PET-OMAD-S (machine-learned potential) run on SnGe2As4 [P-42m], Ga substituting for Sn, 1 in 4 finished: substitution energy E_sub = -0.33 eV